Computed values

- tetragonal GeSe$_{2}$(110) (I$\bar{4}$2d), 8.6 Å thick layer: DFT-PBE electron affinity (EA) 4.6 eV